Calculated properties

| Compound | Case | Functional | Remark | Result |
|---|---|---|---|---|
| oxygen vacancy with incorporated nitrogen near the interface between amorphous SiO2 and the amorphous InGaZnO4 beneath it | 1.6 Å deep in a-SiO2, measured from interface 1 | HISS | one site in one model; not checked against measurements | binding energy with respect to atomic N (positive = exothermic binding), q = 0 → 0 5.62 eV; binding energy of N relative to a free N atom (positive if bound), Fermi level at the VBM of amorphous InGaZnO4 -0.61 eV; binding energy E_b referenced to an isolated N atom, positive for a bound state, for the Fermi level at the middle of the amorphous InGaZnO4 band gap 1.60 eV; E_bind of N (isolated-atom reference, positive = stable against loss of the atom), E_F at the amorphous InGaZnO4 CBM 6.23 eV |
| zinc-blende-type GaN alloyed with Lu at a cation fraction of 41.7% | zero external stress, random alloy modelled by one Ga28Lu20N48 SQS | PBEsol | not checked against measurements | unit-cell edge length a 4.741 Å |
| Σ27 (115)[1-10] symmetric tilt grain boundary in rock-salt TaC | - | r2SCAN | not checked against measurements | work of separation 2.82 J/m^2 |
| reaction Ni(CH2CHCH2)2(g) + AlI3(g) → NiAl(s) + 3 C2H2(g) + 1/2 H2(g) + 3 HI(g) | - | rev-vdW-DF2 | this method missed its lab check, putting depositions too far uphill | ΔE_elec of reaction 7.60 eV; Gibbs free energy change at 200 °C for gaseous reactants and products each at 1 bar 3.86 eV; Gibbs free energy change at 300 °C for gaseous reactants and products each at 1 bar 3.22 eV; Gibbs free energy change at 400 °C for gaseous reactants and products each at 1 bar 2.57 eV |
| amorphous SiOCN with 11% H (modelled as Si40O40N18C10H14) | reaction Si-N + H2 → Si-H + H-N of one molecule with one Si-N bond, lowest found in a search over such bonds | r2SCAN on r2SCAN+rVV10 geometries | barely checked against measurements; the glass is a bond-switching model; probably about 0.2 eV too low, to judge by coupled cluster on molecules | saddle-point energy (isolated molecule + pristine glass taken as zero) 1.86 eV |
| Al(C2H5)2I adsorbed on the Al/Sc-terminated Al3Sc(111) surface | - | rev-vdW-DF2 | this method missed its lab check on binding energies; an adsorbate has partly split; some starts fell apart, so it may be short-lived | harmonic Gibbs free energy of adsorption at 10 Pa and 200 °C -0.61 eV; harmonic Gibbs free energy of adsorption at 10 Pa and 300 °C -0.33 eV; harmonic Gibbs free energy of adsorption at 10 Pa and 400 °C -0.05 eV |
| 4H-SiC(000-1) with bilayer-height steps and H termination away from the reaction site | reaction SiCl2(g) → SiCl2* (addition to dangling bonds; the Si atom bridges the two sites) at an atom of a step's edge and the lower terrace's nearest (bare Si and bare C), surface cell area 2.62 nm² | transition-state theory on HSE06-D3(BJ)//r2SCAN+rVV10 | r2SCAN+rVV10 missed its lab check on barriers; a barrierless path may exist | log10(k/s⁻¹) from the adsorbed state at 1100 °C 12.5; log10(k/s⁻¹) from the adsorbed state at 1350 °C 12.5; log10(k/s⁻¹) from the adsorbed state at 1600 °C 12.5 |
| amorphous In-Ga-Zn oxide (In:Ga:Zn = 1:3:6) | Ga atom (neighbours O at 1.82, 1.82 and 1.82 Å; nearest metal Zn at 2.97 Å; 1.83 Å from the defect) with the most spin in its sphere at an O vacancy (charge +1; the missing O was bonded to 1 Ga and 3 Zn; nearest metals Ga at 1.8 Å, Zn at 1.9 Å, Zn at 2.3 Å, Zn at 2.7 Å and Zn at 3.0 Å) | r2SCAN | not checked against measurements; a learned potential made the glass; this method's Ga and In couplings were 30 to 70% too small in two measured radicals; the isotropic part lacks core polarization; this form is never the stable one in HSE06 | isotropic ⁶⁹Ga hyperfine interaction A_iso 1060 MHz; ⁶⁹Ga hyperfine tensor eigenvalue closest to zero 1002 MHz; intermediate-magnitude ⁶⁹Ga A-tensor principal component 1004 MHz; ⁶⁹Ga hyperfine principal value (largest in magnitude) 1176 MHz |